crystal  space group  theory  result
NaGaTe2  I4/mcm  r2SCAN+rVV10  nearest-neighbour bond length d(Ga–Te) 2.64 Å; shortest Na–Na distance 3.40 Å
Hf3TiO8  P-1  r2SCAN  average phonon frequency of the Hf atoms 168 cm^-1; average phonon frequency of the Ti atoms 302 cm^-1; average phonon frequency of the O atoms 463 cm^-1
CdI2-type HfTe2  -  HSE06 + spin-orbit coupling  ratio of electrical conductivity to relaxation time at room temperature without doping 40 ×10¹⁸ per Ω m s; ratio of electrical conductivity to relaxation time at 600 K without doping 44 ×10¹⁸ per Ω m s; ratio of electrical conductivity to relaxation time at 900 K without doping 49 ×10¹⁸ per Ω m s
SiSe  Cmc21  r2SCAN and r2SCAN+rVV10  refractive index for polarisation parallel to the a-axis 2.884; refractive index n_b (E ∥ b) 2.423; index of refraction for c-polarized light 2.957